Calculated properties

crystal; space group; theory; result
Bi2Te5; C2/m; rVV10; "volumetric mass density 6.652 g cm⁻³; mean distance to the closest neighbouring atom 3.072 Å; lattice parameter a 14.91 Å; cell parameter along the b axis 4.378 Å; unit-cell parameter c 9.039 Å; interaxial angle β in the conventional cell 116.7 deg"
Zr2BiKO6; P4mm; r2SCAN meta-GGA; "volumetric mass density 5.980 g cm⁻³; mean distance to the closest neighbouring atom 2.146 Å; lattice parameter a 5.899 Å; unit-cell parameter c 4.201 Å; average distance from the Zr site to its 5 nearest neighbors 2.079 Å"
Ca5Se4Te; I4/m; r2SCAN meta-GGA; "volumetric mass density 3.901 g cm⁻³; mean distance to the closest neighbouring atom 2.943 Å; lattice parameter a 9.525 Å; unit-cell parameter c 6.043 Å; average distance from the Ca site to its 6 nearest neighbors 3.016 Å"
SnKClI2; P21/m; rVV10; "volumetric mass density 4.161 g cm⁻³; mean distance to the closest neighbouring atom 2.945 Å; lattice parameter a 8.905 Å; cell parameter along the b axis 4.711 Å; unit-cell parameter c 8.908 Å; interaxial angle β in the conventional cell 107.3 deg"
Zr5GeTa2C2; I4/mmm; r2SCAN meta-GGA; "volumetric mass density 8.445 g cm⁻³; mean distance to the closest neighbouring atom 2.393 Å; lattice parameter a 6.503 Å; unit-cell parameter c 8.506 Å; mean interatomic distance between zirconium and its 2 nearest neighbouring atoms 2.268 Å; mean interatomic distance between germanium and its 2 nearest neighbouring atoms 2.109 Å"
CdTlIr4Sr4Si2; I4mm; r2SCAN meta-GGA; "volumetric mass density 8.459 g cm⁻³; mean distance to the closest neighbouring atom 2.711 Å; lattice parameter a 6.169 Å; unit-cell parameter c 15.40 Å; average distance from the Tl site to its 4 nearest neighbors 2.789 Å"
Ni2CoFe3Ge2; Fmmm; DFT (PBEsol); "volumetric mass density 9.030 g cm⁻³; mean distance to the closest neighbouring atom 2.476 Å; lattice parameter a 6.983 Å; cell parameter along the b axis 7.022 Å; unit-cell parameter c 7.337 Å; average distance from the Co site to its 12 nearest neighbors 2.516 Å"
PbIrZrLi; F-43m; r2SCAN meta-GGA; "volumetric mass density 11.78 g cm⁻³; mean distance to the closest neighbouring atom 2.835 Å; lattice parameter a 6.546 Å; average distance from the Pb site to its 8 nearest neighbors 2.835 Å"